Calculated properties

DFT (LDA) gives Ti3S5Se (P3m1, #156) a DOS near EF (about ±0.4 eV) of 0.252 states/eV per atom. PET-MAD-S 1.6 (machine-learned potential) predicts that SnGeSi2C4 (Pm, #6) has an E_mix (ref. SnSiC2 and GeSiC2, both R3m) of 23.81 meV per atom.